Calculated properties

## Cd2Hg2ZnTe5 (I-4m2)
PBEsol results
Hill shear modulus: 15.39 GPa
polycrystalline Young's modulus (Hill): 41.27 GPa
C11: 67.39 GPa
C12: 24.70 GPa
C13: 36.97 GPa
C33: 55.73 GPa

## Pd7CuAs2 (I4/mmm, no. 139)
PET-OMAD-S (machine-learned potential) results
Hill shear modulus: 48.00 GPa
polycrystalline Young's modulus (Hill): 131.2 GPa
C11: 219.9 GPa
C12: 123.6 GPa
C13: 147.2 GPa
C33: 196.9 GPa

## Ga2AlAsTeS2 (Cm)
r2SCAN results
Hill shear modulus: 28.09 GPa
polycrystalline Young's modulus (Hill): 70.40 GPa
mixing energy relative to Ga2AlAsTe3 and Ga2AlAsS3 in the Cm structure: 49.59 meV atom⁻¹
Poisson's ratio from the Hill-averaged bulk and shear moduli: 0.253
longitudinal sound speed in the polycrystalline material: 4.468 km s⁻¹
vt (polycrystal): 2.568 km s⁻¹

## Hf4Ta2NbC7 (C2/m, no. 12)
PET-MAD-S 1.6 (machine-learned potential) results
Hill shear modulus: 165.7 GPa
polycrystalline Young's modulus (Hill): 403.9 GPa
largest normal-mode wavenumber at the simulation cell's Brillouin-zone center: 655.1 cm-1
mixing energy relative to Hf4Nb3C7 and Hf4Ta3C7 in the C2/m structure: -2.929 meV atom⁻¹
Poisson's ratio from the Hill-averaged bulk and shear moduli: 0.219
longitudinal sound speed in the polycrystalline material: 6.050 km s⁻¹

## Pd8SeS (P-4)
PET-MAD-S 1.6 (machine-learned potential) results
Hill shear modulus: 38.50 GPa
polycrystalline Young's modulus (Hill): 105.9 GPa
largest normal-mode wavenumber at the simulation cell's Brillouin-zone center: 266.0 cm-1
mixing energy relative to Pd4Se and Pd4S in the P-421c structure: -0.089 meV atom⁻¹
Poisson's ratio from the Hill-averaged bulk and shear moduli: 0.375
longitudinal sound speed in the polycrystalline material: 4.315 km s⁻¹

## Cd2Zn4S2Te3Se (Cm, no. 8)
PET-MAD-S 1.6 (machine-learned potential) results
Hill shear modulus: 22.74 GPa
polycrystalline Young's modulus (Hill): 59.52 GPa
largest normal-mode wavenumber at the simulation cell's Brillouin-zone center: 296.9 cm-1
mixing energy relative to CdZn2STe2 and CdZn2SSe2 in the P3m1 structure: 4.748 meV atom⁻¹
Poisson's ratio from the Hill-averaged bulk and shear moduli: 0.309
longitudinal sound speed in the polycrystalline material: 3.936 km s⁻¹

## Ti2Nb2CN3 (P4/mmm, no. 123)
MACE-MPA-0 (machine-learned potential) results
Hill shear modulus: 128.1 GPa
polycrystalline Young's modulus (Hill): 333.3 GPa
C11: 457.9 GPa
C12: 279.9 GPa
C13: 123.4 GPa
C33: 545.2 GPa

## SrNi2F6 (P-31m, no. 162)
SevenNet-0 (machine-learned potential) results
Hill shear modulus: 25.22 GPa
polycrystalline Young's modulus (Hill): 67.73 GPa
C11: 107.7 GPa
C12: 60.88 GPa
C13: 55.13 GPa
C33: 91.15 GPa